According to r²SCAN+rVV10, Ra(NO3)2 (space group R-3m) (no spin) has a density of 4.41 g/cm³ and a cohesive energy of 4.31 eV/atom.
At the r²SCAN level, tetragonal KLi$_2$NbS$_4$ (space group I$\bar{4}$2m, No. 121) shows a density of 2.39 g/cm³, an energy above competing phases of 21 meV/atom and a cohesive energy of 4.14 eV/atom.
At the r²SCAN level, InF3 (space group R-3c) shows a density of 4.82 g/cm³ and a cohesive energy of 4.06 eV/atom. As measured, it has a density of 4.39 g/cm³ (hexagonal, 298 K) and a cohesive energy of 4.31 eV per atom (heats of formation).
According to r²SCAN, YZrF7 (space group P21) has a density of 3.73 g/cm³, an energy above competing phases of 19 meV/atom and a cohesive energy of 6.00 eV/atom.
According to r²SCAN, orthorhombic Fr$_2$Pd$_3$Se$_4$ (space group Fmmm, No. 69) has a density of 6.53 g/cm³ and an energy above competing phases of -89 meV/atom.
At the r²SCAN+rVV10 level, anhydrite (calcium sulfate) (space group Cmcm, No. 63) shows a density of 3.02 g/cm³, an energy above competing phases of -272 meV/atom and a cohesive energy of 5.23 eV/atom. In the lab, CaSO4 (Cmcm) shows a density of 2.96 g/cm³ (orthorhombic, 298 K) and a cohesive energy of 2887.8 kJ/mol (298 K, standard enthalpy of atomisation).
At the r²SCAN level, Y7Ga16Bi (space group P6/mmm) shows a density of 6.39 g/cm³, an energy above competing phases of 50 meV/atom, a cohesive energy of 3.82 eV/atom and a states at Fermi level of 0.39 per eV per atom.
At the r²SCAN level, rhombohedral Sn$_4$SbTe$_2$ (space group R$\bar{3}$m, No. 166) (spin polarisation off) shows a density of 6.09 g/cm³, a cohesive energy of 3.00 eV/atom and a states at Fermi level of 0.268 per eV per atom.
According to r²SCAN+rVV10, rhombohedral TiMoTe$_2$S$_2$ (space group R$\bar{3}$m, No. 166) has a density of 5.71 g/cm³, an energy above competing phases of 31 meV/atom, a cohesive energy of 4.58 eV/atom and a states at Fermi level of 0.11 per eV per atom.
According to r²SCAN+rVV10, monoclinic Ga$_3$SbCl$_6$ (space group P2$_1$, No. 4) has a density of 3.06 g/cm³, an energy above competing phases of 49 meV/atom and a cohesive energy of 3.06 eV/atom.
According to rev-vdW-DF2, orthorhombic TmHO (space group Pnma, No. 62) has a density of 8.72 g/cm³ and an energy above competing phases of -18 meV/atom.
According to r²SCAN, tetragonal TaMoC (space group P4/nmm, No. 129) has a density of 12.44 g/cm³, an energy above competing phases of 3 meV/atom, a cohesive energy of 7.53 eV/atom and a states at Fermi level of 0.56 per eV per atom.
At the r²SCAN level, orthorhombic Hf$_3$TiN$_2$ (space group Amm2, No. 38) shows a density of 11.59 g/cm³, an energy above competing phases of 35 meV/atom, a cohesive energy of 6.91 eV/atom and a states at Fermi level of 0.42 per eV per atom.
At the r²SCAN level, hexagonal Tb$_2$OSeF$_2$ (space group P6$_3$/m, No. 176) shows a density of 7.76 g/cm³ and an energy above competing phases of -10 meV/atom.
According to r²SCAN+rVV10, Ba2FeO3I (space group P4/nmm) has a density of 5.88 g/cm³, an energy above competing phases of 31 meV/atom and a cohesive energy of 5.18 eV/atom.
According to r²SCAN, trigonal ScNbFeAl$_3$ (space group P$\bar{3}$m1, No. 164) has a density of 4.74 g/cm³, an energy above competing phases of 30 meV/atom, a cohesive energy of 4.72 eV/atom and a states at Fermi level of 0.50 per eV per atom.
At the r²SCAN+U+rVV10 level, triclinic Ni$_4$MnRe$_2$As$_4$TeO$_{26}$ (space group P$\bar{1}$, No. 2) shows a density of 5.96 g/cm³ and an energy above competing phases of 21 meV/atom.
At the r²SCAN level, ZnScGaO4 (space group P2/m) shows a density of 5.12 g/cm³, an energy above competing phases of 30 meV/atom and a cohesive energy of 5.40 eV/atom.
According to r²SCAN, tetragonal AuReN$_2$ (space group P4$_2$/mmc, No. 131) has a density of 11.00 g/cm³, an energy above competing phases of 402 meV/atom, a cohesive energy of 4.77 eV/atom and a states at Fermi level of 0.38 per eV per atom.
According to r²SCAN, orthorhombic InAlSeS (space group Ima2, No. 46) has a density of 4.31 g/cm³, a cohesive energy of 3.79 eV/atom and a states at Fermi level of 0.034 per eV per atom.
According to r²SCAN, WCrNi2P4 (space group Pmmn) has a density of 7.57 g/cm³, a cohesive energy of 4.74 eV/atom and a states at Fermi level of 0.343 per eV per atom.
According to r²SCAN, Ti2BiN (space group Pmmn) has a density of 7.58 g/cm³, an energy above competing phases of 27 meV/atom, a cohesive energy of 5.20 eV/atom and a states at Fermi level of 0.67 per eV per atom.
According to r²SCAN+rVV10, hexagonal CeThO$_4$ (space group P6$_3$mc, No. 186) has a density of 8.67 g/cm³, an energy above competing phases of 55 meV/atom and a cohesive energy of 7.64 eV/atom.
According to r²SCAN, TaNb4S4 (space group Cm) (no spin) has a density of 7.30 g/cm³, a cohesive energy of 6.03 eV/atom and a states at Fermi level of 0.491 per eV per atom.